Formula  System  Theory  Remark  Result
α-quartz SiO$_2$(0001) bearing 9.7 nm⁻² geminal silanols, OH-to-Cl exchanged at 9.7 nm⁻²  one impact of a neutral 25 eV Ar atom, 0° off-normal, 0 K slab, initial line of flight 1.93 Å from Cl (0.7 Å above z = 0) and 0.54 Å from O (1.4 Å below), depth z positive into the slab from the outermost host atom  r2SCAN molecular dynamics  one trajectory, not a mean  distance from the projectile to its nearest atom (at 39.6 fs) 1.68 Å; distance from the projectile to its nearest atom (at 116.7 fs) 2.41 Å; distance from the projectile to its nearest atom (at 228.9 fs) 2.87 Å; distance from the projectile to its nearest atom (at 354.8 fs) 2.78 Å; distance from the projectile to its nearest atom (at 518.5 fs) 2.78 Å
substrate-free single-layer h-BN  one impact of a neutral 25 eV F atom, normal incidence, aimed 0.1 Å from the highest B atom, on a line passing 0.10 Å from an B at the top and 1.38 Å from an N at the top, slab at 0 K, depths below the host's highest atom, negative above it  r2SCAN molecular dynamics  one trajectory, not a mean  distance from the projectile to its nearest atom (at 49.4 fs) 2.40 Å; distance from the projectile to its nearest atom (at 73 fs) 2.76 Å; distance from the projectile to its nearest atom (at 96.9 fs) 3.19 Å